First-principles data

Calculations on Cu substituting for Zn in Rb4CdZnSn2 (C2/m) (1 in 4) with HSE06 (remark: doubtful: it includes the strain energy of another functional's geometry) yield a substitution energy E_sub of 0.9 eV.

Calculations on Ru(Fe) in Zr2FePtSb2 (zirconium iron platinum antimonide) (I-42d) (1 in every 4 substituted) with HSE06 yield a substitution energy E_sub of -2.2 eV.

With r²SCAN+SOC, we obtain for Ga(Al) (5-fold site) in LaCoAl6 intermetallic (P4/mmm) (1 in every 24 substituted) a substitution energy E_sub of -0.6 eV.

Calculations on Ag(Fe) (site 2 of 5) in Fe5Co2Ni intermetallic (R3m) (1 in every 20 substituted) with MACE-MPA-0 (machine-learned potential) yield a substitution energy E_sub of 1.2 eV.

Calculations on Sb(Sn) (10-fold site) in Au7In6Sn2 intermetallic (R3) (1 in every 4 substituted) with r2SCAN (remark: doubtful) yield a substitution energy E_sub of -0.1 eV.

With LDA, we obtain for Sn(As) in Si3As4 (P-43m) (1 in every 16 substituted) (remark: doubtful: it includes the strain energy of another functional's geometry) a substitution energy E_sub of 0.9 eV.

Calculations on Al substituting for Si in ZrCoSi (Pnma) (1 in 8) with LDA (remark: doubtful: it includes the strain energy of another functional's geometry) yield a substitution energy E_sub of 1.4 eV.

With WC, we obtain for P(C) in KC (potassium carbide) (I41/acd) (1 in every 16 substituted) (remark: doubtful: it includes the strain energy of another functional's geometry) a substitution energy E_sub of 0.3 eV.

Calculations on S(P) (next to 3 Ti and 3 V) in TiV3C2P2 (P3m1) (1 in every 8 substituted) with TM (remark: doubtful: it includes the strain energy of another functional's geometry) yield a substitution energy E_sub of -0.4 eV.

With rMS-RPBEl, we obtain for P substituting for Se (5-fold site) in CaY2Se4 (P2/m) (1 in 16) (remark: doubtful: it includes the strain energy of another functional's geometry) a substitution energy E_sub of 2.5 eV.

With r²SCAN+rVV10, we obtain for Sb substituting for Ge in stannite Cu2CdGeSe4 (I-42m) (1 in 4) (remark: doubtful: it includes the strain energy of another functional's geometry) a substitution energy E_sub of 1.1 eV.

Calculations on Ta substituting for Sc in YScPd (P31m) (1 in 9) with r²SCAN+SOC (remark: doubtful: it includes the strain energy of another functional's geometry) yield a substitution energy E_sub of 1.3 eV.

Calculations on Cd(Ge) in pyrite-type GeN2 (1 in every 8 substituted) with PBEsol yield a substitution energy E_sub of 3.6 eV.

Calculations on Ca(Mg) in MgO2 (magnesium oxide) (Pa-3) (1 in every 16 substituted) with MACE-MPA-0 (machine-learned potential) yield a substitution energy E_sub of -0.5 eV.

With r2SCAN, we obtain for Sb substituting for Sn in BaGaSnH (P3m1) (1 in 9) (remark: doubtful) a substitution energy E_sub of -0.1 eV.

Calculations on Na(Ca) in CaFe2Ni3 intermetallic (P6/mmm) (1 in every 6 substituted) with PBEsol yield a substitution energy E_sub of 1.7 eV.